HISS run on alpha-quartz SiO2 (#154), defect pair of a missing oxygen atom and a substitutional tin impurity at the silicon site, net spin 1 μB at charge +1 and 0 μB at charge 0 (remark: one charge is never the lowest (negative U); one vibration describes it poorly; such barriers missed their lab check, and real ones can be far lower) finished: classical hole trapping barrier from configuration-coordinate potential energy curves, defect charge 0 before capture = 0.01 eV, Marcus barrier height for hole trapping at the defect with charge 0 = 0.00 eV